Simulation summary

| compound | space group | system | functional | result |
|---|---|---|---|---|
| Sr2IrPt3Ge4 | P-4m2 | neutral Ge interstitial, 30-atom cell, from the pure elements | PET-MAD-S 1.6 (machine-learned potential) | defect formation energy 2.40 eV |
| copper zinc tin selenide Cu2ZnSnSe4 | I-42m | Li substituting for Cu, 1 out of 10 | MACE-MPA-0 (machine-learned potential) | substitution energy -1.67 eV |
| YZrBi intermetallic | P4/nmm | (100) facet, d_slab = 8.6 Å | N12 | theoretical band gap 0.00 eV |
| ordered InP0.5Sb0.5 | P-1 | Te substituting for P (6-fold site), 1 out of 9 | OFR2 | density of states within about 0.4 eV of the Fermi level 0.331 states/eV per atom |
| PtAgBi2 intermetallic | P-3m1 | - | DFT-LDA | density of states within about 0.2 eV of the Fermi level 0.365 states/eV per atom; mean Fermi velocity 7.456 10⁵ m/s |
| ordered HgS0.75Te0.25 | Pmn21 | - | r2SCAN meta-GGA | energy of formation -0.18 eV per atom |
| hafnium silver antimonide Hf6AgSb2 | P-62m | - | r2SCAN meta-GGA | lattice constant a 7.727 Å; lattice constant c 3.731 Å; density 12.24 g/cm³; mean distance to the nearest neighbour 2.855 Å; shortest distance between two atoms 2.709 Å |
| potassium thallium bromide KTl2Br3 | Immm | (010) facet, d_slab = 9.8 Å | DFT (PBEsol) | surface energy 0.10 J/m² |